Simulation summary

formula & symmetry & case & method & remark & result \\
\hline
TiC (titanium carbide) & Fm$\bar{3}$m & Ar interstitial migration, in its equilibrium configuration Ar kicks out a host C atom and occupies its site & DFT (r2SCAN) & not checked against measurements; the lowest interstitial has a host atom off its site, which may take a high barrier to reach; the small cell strains the saddle, raising its energy; a lower path may have been missed & migration barrier for diffusion in three dimensions (without zero-point energy) 5.52 eV; migration barrier for diffusion in three dimensions (with zero-point energy) 5.52 eV \\
Zn$_{4}$SeS$_{3}$ & P$\bar{4}$3m & C interstitial (C$_{i}$), ordered phase of the alloy & G0W0 from r2SCAN + r2SCAN relaxation energies & a lower state may be missing; the host's gap may be too narrow; not converged with the cell's size; not checked against measurements & transition level above valence band (+2/+1) 0.69 eV \\
amorphous Ru$_{72}$B$_{28}$ with one Ru atom replaced by Sb & - & unweighted average over sites & RPBE on r2SCAN geometries & not checked against measurements; a learned potential made the glass; some hops differ from the host atom's; sites were chosen for an easy hop of the host's atom & binding energy to a neighbouring Ru vacancy (positive if they attract) 0.51 eV \\
Si(100)-(2×1), with one Cl on each dimer atom & - & etch step Cl(g) → Cl (on its neighbour Si), with the surface's C-Si (the named bond) parted (the first reaction of Cl• near the C-Si dimer bond of (*Si)2(*SiCl)CCl; C in place of the reacting Si atom), 1.18 nm² cell & HSE06-D3(BJ)//r2SCAN+rVV10 with a ωB97M-V cluster correction & not checked against measurements; its electronic state is in doubt; without the halogen atom's spin-orbit coupling & reaction energy (from the separated reactants to the product) -2.22 eV \\